Calculated properties

Task: estimate the r2SCAN+rVV10 result for the etch step (*Ge)SiH2F → *GeF + SiH2(g) (SiH2 leaving) on hydrogen-terminated germanium (111) with one Ge-H bond per top-layer atom (1.25 nm² cell) (remark: other bonds change too).
Answer: change in perpendicular dipole moment per cell from the starting surface to the end of the step (positive towards the vacuum, any evolved gas removed) -0.14 e Å

Q: What does binary-encounter-Bethe (BEB) theory on Hartree-Fock orbitals with an ωB97M-V threshold give for gaseous TaF5(NCMe) (name: (acetonitrile)pentafluorotantalum) (remark: not checked against measurements; its ionization threshold is unsure)?
A: The total cross section for ionization by electron impact at 15 eV is 0.0554 Å².

Q: What does DFT-r2SCAN give for an O atom (bonded to 3 In; 3.73 Å from the defect) at an O vacancy holding one H (charge -1; as H on metal; the missing O was bonded to 3 In and 1 Zn; nearest metals In at 2.0 Å, In at 2.0 Å, Zn at 2.3 Å, In at 2.5 Å and In at 3.7 Å) in amorphous indium gallium zinc oxide with an atomic ratio of In:Ga:Zn = 5:1:3 (remark: not checked against measurements; a learned potential made the glass; it may ionize in a larger cell; metals trap two of the electrons, and in HSE06 such forms are almost never as stable as charge +1; without the cell's charged background, about 0.2 eV higher per unit of positive charge; with the core hole its sign may differ)?
A: The initial-state O 1s core-level binding energy shift relative to the O average in the defect-free film is -0.14 eV and the initial-state chemical shift of the O 1s XPS binding energy from the same atom's defect-free value is 0.02 eV.

Task: estimate the DFT-HSE06 result for interstitial Ga in zinc-blende ZnS in F-43m (in the lowest form on its migration path) (remark: a rival form or path lies close; not checked against measurements).
Answer: lowest of the three principal elastic dipole components, charge +3, Fermi level pinned to the VBM (positive = lattice dilation) 14.0 eV, middle eigenvalue of the elastic dipole tensor, charge state +3, EF at the valence band maximum (positive for lattice expansion) 14.0 eV and largest elastic dipole eigenvalue at charge +3, Fermi energy at the valence-band maximum (positive if the lattice expands) 14.3 eV

Q: What does r2SCAN+rVV10 give for an isolated Hf adatom at the A step of stepped Re(0001) (square microfacet) (remark: this method missed its lab check on metal adatoms)?
A: The adatom adsorption energy at the lower step edge, referenced to the isolated atom (negative if bound) is -7.836 eV.

Q: What does HSE06 ΔSCF on r2SCAN+rVV10 geometries give for a Cl atom (in Cl3Nb; bonded to Nb; accepting an H bond from O; Cl-Nb 2.37 Å) of the adsorbed product of the step O-H* + O-NbCl4* → (O)2NbCl3* + HCl (earlier: NbCl5 binds at O-H and loses Cl as HCl) on amorphous SiO2 with 4.1 OH per nm² (coverage 0.69 per nm²) (remark: its lab check passed, but had no case like this; one small patch, and a learned potential made the glass; the surface is metastable, as it has a lower form; the product may have lower forms)?
A: The BE(Cl 2p3/2) relative to E_vac of the surface prior to adsorption (single-line experimental calibration) is 204.79 eV.

Task: estimate the DFT-r2SCAN result for Mn in place of Ni at the NiAl(110)/AlN(000-1) (wurtzite, N-terminated) coincidence interface (substituting on the most open Ni site, one solute atom per 0.93 nm², matched at 8:11 surface cells, rotated by 12.4°, AlN strained by 3.7% and -2.7%) (remark: not checked against measurements; an idealized interface, with no sites tried inside the AlN).
Answer: E_seg vs. substitutional solute in bulk NiAl (E_seg < 0: segregation favored) -0.90 eV

Task: estimate the DFT-r2SCAN result for an O vacancy with added H near the interface of orthorhombic HfO2(100) on amorphous SiO2 (0.3 Å into the orthorhombic HfO2 from interface 1) (remark: one site in one model; the passivant doesn't stay bonded at the defect; its depth differs with its charge; not checked against measurements).
Answer: binding energy Eb referenced to an isolated H atom, positive for a bound state, with the defect charge unchanged at +2 0.86 eV, binding energy Eb referenced to an isolated H atom, positive for a bound state, with the defect charge unchanged at 0 1.67 eV, binding energy (positive if bound) relative to a free H atom (Fermi level at the VBM of orthorhombic HfO2) 5.06 eV and binding energy (positive if bound) relative to a free H atom (Fermi level at mid-gap of orthorhombic HfO2) 2.61 eV